{"compound": "SiPSe", "space_group": "C2, No. 5", "method": "rev-vdW-DF2", "mean atomic volume [Å3/atom]": 23.6}
{"compound": "Pd27OsMn4(100) surface", "space_group": "Pm-3m, No. 221", "method": "DFT (r2SCAN)", "γ_surf [J/m²]": 1.74}